DFT results

[DFT (r2SCAN)] GaN (P63mc, No. 186), brittle cleavage on a (10-10) plane containing an interstitial oxygen layer, WZ phase, O coverage of the plane 1.51 nm⁻² = 1 per 4 primitive surface cells, cell charge q = 0, interlayer distance at the cut 1.84 Å, both surfaces Ga–N terminated (remark: not checked against measurements): change in relaxed cleavage energy per oxygen atom (energy of segregation from the crystal to the cleaved surface, negative means embrittlement) = -2.14 eV, relaxed (W_sep − W_sep,pure)/W_sep,pure = -14.0 %, relaxed cleavage energy (sum over both faces) = 3.19 J/m2
[PBEsol on rescaled r2SCAN geometries] MoSi2 (I4/mmm, No. 139), brittle cleavage on a (001) plane containing an interstitial oxygen layer, C11b structure with 2.44 O atoms per nm² (equivalently 1 per 4 2D primitive cells), neutral cell, separation between planes 1.33 Å apart, both cleavage faces terminated by Si (remark: not checked against measurements): change in relaxed cleavage energy per oxygen atom (energy of segregation from the crystal to the cleaved surface, negative means embrittlement) = -3.91 eV, relaxed (W_sep − W_sep,pure)/W_sep,pure = -29.1 %, relaxed cleavage energy (sum over both faces) = 3.74 J/m2